DFT results

GaAlS3 [C2/m], (100) surface, 22.7 Å film by DFT (PBE) → mean nearest-neighbour distance 2.331 angstrom, film thickness (nucleus to nucleus) 20.60 angstrom, min. internuclear distance 2.276 angstrom
rhombohedral Cu1 In1 Se2 [R3m], (11-20) surface plane, 4.1 Å thick film by DFT (PBEsol) → mean nearest-neighbour distance 2.422 angstrom, film thickness (nucleus to nucleus) 2.708 angstrom, min. internuclear distance 2.318 angstrom